Simulation summary

PBEsol gives Al–Sc co-doped polar o-phase ZrO2 (Pca2_1) with Al on 6.25% and Sc on 6.25% of cation sites, compensated by vacancies on 3.12% of O sites (stress-free, one quasi-random Zr28Al2Sc2O62 cell) (remark: not checked against measurements; a more distorted form of the stress-free polar phase is lower) a polycrystalline bulk modulus in the Hill approximation of 187 GPa and a VRH shear modulus of 81 GPa.

r2SCAN+rVV10 gives P21/c-phase ZrO2 with 6.25% of cation sites Al, 6.25% of cation sites Gd and 3.12% of O sites vacant to compensate charge (stress-free, one quasi-random Zr28Al2Gd2O62 cell) (remark: not checked against measurements) a polycrystalline bulk modulus in the Hill approximation of 147 GPa and a VRH shear modulus of 81 GPa.

PBEsol gives Pca2₁ HfO2 with 3.12% V on cation sites and 1.56% N on anion sites (stress-free, one quasi-random Hf31VO63N cell) (remark: not checked against measurements) a polycrystalline bulk modulus in the Hill approximation of 191 GPa and a VRH shear modulus of 105 GPa.

PBEsol gives polar o-ZrO2 co-doped on the cation sublattice with La (6.25%) and Nb (6.25%) (stress-free, one quasi-random Zr28La2Nb2O64 cell) (remark: not checked against measurements) a polycrystalline bulk modulus in the Hill approximation of 194 GPa and a VRH shear modulus of 95 GPa.

PBEsol predicts that polar o-HfO2 co-doped on the cation sublattice with Al (6.25%) and Nb (6.25%) (stress-free, one quasi-random Hf28Al2Nb2O64 cell) (remark: not checked against measurements) has a polycrystalline bulk modulus in the Hill approximation of 200 GPa and a VRH shear modulus of 104 GPa.

PBEsol gives Al–Gd co-doped polar o-phase ZrO2 (Pca2_1) with Al on 3.12% and Gd on 3.12% of cation sites, compensated by vacancies on 1.56% of O sites (stress-free, one quasi-random Zr30AlGdO63 cell) (remark: not checked against measurements) a polycrystalline bulk modulus in the Hill approximation of 195 GPa and a VRH shear modulus of 92 GPa.

HSE06 predicts that polar orthorhombic (Pca21) Hf0.5Zr0.5O2 with Sm on 18.8% of the cation sites and compensating vacancies on 4.69% of the O sites (stress-free, one quasi-random Hf13Zr13Sm6O61 cell) (remark: not checked against measurements; the polar phase is strongly distorted; a more distorted form of the stress-free polar phase is lower) has a polycrystalline bulk modulus in the Hill approximation of 190 GPa and a VRH shear modulus of 82 GPa.

r2SCAN gives silicon-doped Hf0.5Zr0.5O2 in the polar Pca2_1 phase, Si on 3.12% of cation sites (stress-free, one quasi-random Zr16Hf15SiO64 cell) (remark: not checked against measurements) a polycrystalline bulk modulus in the Hill approximation of 209 GPa and a VRH shear modulus of 108 GPa.

r2SCAN+rVV10 gives the P21/c monoclinic phase of Hf0.5Zr0.5O2 with C dopants occupying 6.25% of cation sites (stress-free, one quasi-random Hf15Zr15C2O64 cell) (remark: not checked against measurements) a polycrystalline bulk modulus in the Hill approximation of 204 GPa and a VRH shear modulus of 91 GPa.

LDA predicts that Pca2₁ HfO2 with 3.12% Nb on cation sites and 1.56% N on anion sites (stress-free, one quasi-random Hf31NbO63N cell) (remark: not checked against measurements) has a polycrystalline bulk modulus in the Hill approximation of 239 GPa and a VRH shear modulus of 120 GPa.

r2SCAN gives ferroelectric orthorhombic (Pca2_1) Hf0.5Zr0.5O2 with 1.56% uncompensated oxygen vacancies (per O site) (stress-free, one quasi-random Hf16Zr16O63 cell) (remark: not checked against measurements) a polycrystalline bulk modulus in the Hill approximation of 211 GPa and a VRH shear modulus of 111 GPa.

r2SCAN+rVV10 gives P42/nmc-phase Hf0.5Zr0.5O2 with 6.25% Al and 3.12% Si cation substitution, compensated by vacancies on 1.56% of the O sites (stress-free, one quasi-random Zr15Hf14Al2SiO63 cell) (remark: not checked against measurements; the tetragonal cell is distorted, and is tetragonal only on average) a polycrystalline bulk modulus in the Hill approximation of 184 GPa and a VRH shear modulus of 54 GPa.

PBEsol predicts that silicon-doped Hf0.5Zr0.5O2 in the polar Pca2_1 phase, Si on 6.25% of cation sites (stress-free, one quasi-random Hf15Zr15Si2O64 cell) (remark: not checked against measurements; uncertain, as one strain is very soft) has a polycrystalline bulk modulus in the Hill approximation of 179 GPa and a VRH shear modulus of 72 GPa.

r2SCAN+rVV10 gives monoclinic (P21/c) ZrO2 with Se on 1.56% of the anion sites (stress-free, Zr32O63Se cell) (remark: not checked against measurements) a polycrystalline bulk modulus in the Hill approximation of 171 GPa and a VRH shear modulus of 94 GPa.

r2SCAN+rVV10 gives monoclinic P21/c Hf0.5Zr0.5O2 with 3.12% Mg substitution on the cation sublattice and, on the O sublattice, 1.56% charge-compensating plus 3.12% uncompensated vacancies (stress-free, one quasi-random Zr16Hf15MgO61 cell) (remark: not checked against measurements) a polycrystalline bulk modulus in the Hill approximation of 180 GPa and a VRH shear modulus of 91 GPa.

r2SCAN+rVV10 gives the tetragonal polymorph of Hf0.5Zr0.5O2 (P42/nmc) with 6.25% of its cation sites taken by Al and 6.25% by Ta (stress-free, one quasi-random Hf14Zr14Al2Ta2O64 cell) (remark: not checked against measurements; the tetragonal cell is distorted, and is tetragonal only on average) a polycrystalline bulk modulus in the Hill approximation of 118 GPa and a VRH shear modulus of 39 GPa.

PBEsol gives polar o-ZrO2 with 12.5% of the cations replaced by Sb and 3.12% of the O sites left vacant as compensation (stress-free, one quasi-random Zr28Sb4O62 cell) (remark: not checked against measurements; uncertain, as one strain is very soft) a polycrystalline bulk modulus in the Hill approximation of 162 GPa and a VRH shear modulus of 76 GPa.

LDA predicts that Y–Si co-doped polar o-phase HfO2 (Pca2_1) with Y on 12.5% and Si on 6.25% of cation sites, compensated by vacancies on 3.12% of O sites (stress-free, one quasi-random Hf26Y4Si2O62 cell) (remark: not checked against measurements) has a polycrystalline bulk modulus in the Hill approximation of 172 GPa and a VRH shear modulus of 86 GPa.

r2SCAN+rVV10 gives polar orthorhombic (Pca21) Hf0.75Zr0.25O2 with Sr on 6.25% of the cation sites and compensating vacancies on 3.12% of the O sites (stress-free, one quasi-random Hf23Zr7Sr2O62 cell) (remark: not checked against measurements) a polycrystalline bulk modulus in the Hill approximation of 201 GPa and a VRH shear modulus of 102 GPa.

r2SCAN gives polar o-Hf0.5Zr0.5O2 with 18.8% of the cations replaced by Cr and 4.69% of the O sites left vacant as compensation (stress-free, one quasi-random Hf13Zr13Cr6O61 cell) (remark: not checked against measurements; uncertain, as one strain is very soft) a polycrystalline bulk modulus in the Hill approximation of 140 GPa and a VRH shear modulus of 67 GPa.

PBEsol predicts that polar o-HfO2 with 18.8% of the cations replaced by Dy and 4.69% of the O sites left vacant as compensation (stress-free, one quasi-random Hf26Dy6O61 cell) (remark: not checked against measurements; the polar phase is strongly distorted) has a polycrystalline bulk modulus in the Hill approximation of 205 GPa and a VRH shear modulus of 87 GPa.

PBEsol gives polar orthorhombic (Pca21) HfO2 with Al on 6.25% of the cation sites and Ta on 6.25% of the cation sites (stress-free, one quasi-random Hf28Al2Ta2O64 cell) (remark: not checked against measurements) a polycrystalline bulk modulus in the Hill approximation of 202 GPa and a VRH shear modulus of 105 GPa.

HSE06 predicts that polar o-Hf0.5Zr0.5O2 with 3.12% of the cations replaced by Cd and 1.56% of the O sites left vacant as compensation (stress-free, one quasi-random Zr16Hf15CdO63 cell) (remark: not checked against measurements) has a polycrystalline bulk modulus in the Hill approximation of 210 GPa and a VRH shear modulus of 106 GPa.

r2SCAN+rVV10 gives P21/c HfO2 with 6.25% of the cations replaced by Pb, charge-balanced by O vacancies at 3.12% site concentration (stress-free, one quasi-random Hf30Pb2O62 cell) (remark: not checked against measurements) a polycrystalline bulk modulus in the Hill approximation of 190 GPa and a VRH shear modulus of 90 GPa.